ωB97X-D3(BJ) gives an intermediate of the gas-phase oxidative addition TaHCp2 + GeH4 → TaH2(GeH3)Cp2 (triplet PES, product bonds already made and reactant bonds still in place) a relative entropy at 298 K and 1 bar (vs. separated reactants) of -136.2 J/(mol K), a sum of Hirshfeld charges on the atoms of the first reactant of 0.13 e and an integrated spin density on the atoms of reactant 1 of 1.60. LAK with a full core hole on r2SCAN geometries predicts that an O atom (neighbours Ga at 1.95 Å (which has 4 O), Zn at 1.98 Å (4 O), In at 2.14 Å (5 O), In at 2.27 Å (6 O)) in amorphous indium gallium zinc oxide with an atomic ratio of In:Ga:Zn = 5:1:6 (undefected host, quenched structure no. 6, broadening width 1 eV, energies corrected to reproduce the experimental peak in ZnO) (remark: not checked against measurements; a learned potential made the glass) has a σ$_{peak}$ (O K-edge absorption, 1st of 3 peaks) of 1.04 Mb, a X-ray absorption cross-section σ at the 2nd of 3 O K-edge peaks of 0.83 Mb and an O K-edge XAS peak height (absolute cross section, 3rd of 3 peaks) of 0.34 Mb. binary-encounter-Bethe (BEB) theory on G0W0 levels//ωB97X-D3(BJ) predicts that gaseous C2H4 (name: ethylene) (remark: this method missed its lab check) has a total electron-impact ionization cross section at the peak of 5.51 Å². RPBE//rev-vdW-DF2 gives MoF$_{5}$ adsorbed on the silicon-terminated (112) face of tetragonal MoSi$_{2}$ already covered with 6.5 chlorine atoms per square nanometer (1.24 nm² surface supercell) (remark: the same calculation in rev-vdW-DF2 missed its lab check on clean surfaces; the surface itself rearranges; the layer rearranges into a higher form than its reference, and a lower one may exist; may include a further rebuilding of the surface; it binds differently on the clean surface) a ΔE$_{ads}$ relative to the clean surface (positive = weaker adsorption) of 1.67 eV. r²SCAN predicts that an O atom (bonded to 1 In, 1 Ga and 1 Zn; 3.15 Å from the defect) at an O vacancy holding one H (charge +1; as H on metal; the missing O was bonded to 2 In and 1 Ga; nearest metals Ga at 1.7 Å, In at 2.2 Å, In at 2.3 Å, Ga at 3.0 Å and Zn at 3.1 Å) in a-InGaZnO$_{4}$ (low density, 4.75 g/cc) (remark: such values missed their lab check; a learned potential made the glass) has a ¹⁷O C_Q of 5.65 MHz and a quadrupolar asymmetry parameter η$_{Q}$ of 0.26. r2SCAN+rVV10//rev-vdW-DF2 predicts that the reaction H2O* → OH* + H* on Ir(211) precovered with 1.6 (MeCp) per nm² (1.82 nm² cell) (remark: the same calculation in rev-vdW-DF2 missed its lab check on clean surfaces' barriers; the clean surface's cell may differ in width) has a transition-state destabilization relative to the clean surface, both energies referenced to the gas (positive = less stable) of 0.02 eV. LAK ΔSCF on r2SCAN geometries predicts that a Ga atom (with a share of the trapped electrons; neighbours O at 1.85, 1.86 and 1.90 Å; nearest metal In at 2.60 Å; 3.16 Å from the defect) at interstitial H (charge -1; as a hydroxyl; nearest metals Ga at 2.6 Å, In at 2.7 Å, Ga at 2.8 Å, Ga at 2.9 Å and Ga at 3.2 Å) in amorphous In-Ga-O with In:Ga = 1:5 (remark: not checked against measurements; a learned potential made the glass; metals trap two of the electrons, and in HSE06 such forms are almost never as stable as charge +1; includes a lasting rearrangement of the glass; without the cell's charged background, about 0.2 eV higher per unit of positive charge) has a Ga 2p XPS binding energy shift vs. the mean over Ga atoms in the defect-free film of -0.92 eV. rev-vdW-DF2 predicts that RuCl4(ads) → RuCl3(ads) + Cl(ads) on Ru(0001) at a Cl precoverage of 5.9 nm⁻² (slab area 1.02 × 10⁻¹⁴ cm² per cell) (remark: this method missed its lab check on clean surfaces' barriers; the barrier may be too high, as the path starts above the reactants' lowest state; only an estimate, as no saddle converged) has a transition-state destabilization relative to the clean surface, both energies referenced to the gas (positive = less stable) of 3.49 eV. HSE06 predicts that a Co dopant on an Al site (CoAl) in α-alumina in R-3c (N↑ − N↓ equivalent to 2 μB at q = 0 and 3 μB at q = -1, higher-lying local minimum at q = 0) (remark: a lower electronic state was found) has a (0/-1) level relative to the valence band maximum of 2.61 eV and a (0/-1) level's depth below the conduction band minimum of 5.50 eV. r2SCAN on r2SCAN+rVV10 geometries predicts that a Si atom (in SiH3; bonded to 3 H, and to Ge of the surface) of reacted Si2H6 (split into ClH3Si (with Cl from the slab, with no bond to the surface) and SiH3 (on Ge)) on Cl-terminated Si$_{0.5}$Ge$_{0.5}$(100)-(2×1) (one Cl per dimer atom) (at a coverage of 0.82/nm²) (remark: one random arrangement of the alloy; other products may be lower) has a ground-state QTAIM charge of Si of 2.21 e, a Bader atomic charge q(Si) in the core-hole final state, hole charge counted of 1.11 e and a Bader electron gain ΔN of the adsorbate in response to core ionization (overestimates the transferred charge) of 0.85. GGA-PBEsol predicts that the band of the C-C stretch of CH3 bonded to C (mixed with the rock of CH3 bonded to C; N-C stretch of CH2 bonded to C and N; the lower in wavenumber of 2 such; 3 modes per cell) at the reacting site after the step Ge-H* + Hf(NEtMe)4 → Ge-Hf(NEtMe)3* + HNEtMe on H-passivated Ge(100)-2×1 surface made up of H–Ge–Ge–H dimers (1.3 nm² supercell) (remark: not checked against measurements; the product may have lower forms) has an IR intensity per cell with the field normal to the surface of 7.7 km/mol. r2SCAN ΔSCF on r2SCAN+rVV10 geometries predicts that an O atom (in a molecule with no bond to the surface; bonded to H and C; donating an H bond to O) of intact adsorbed EtCOOH on Si(100)-(2×1):H,OH with one of each on every dimer and all OH along the same edge of the row (at a coverage of 0.85/nm²) (remark: the surface is metastable, as it has a lower form; at best metastable, as a reacted form is lower) has a BE(O 1s) relative to E$_{vac}$ of the surface prior to adsorption (single-line experimental calibration) of 538.06 eV.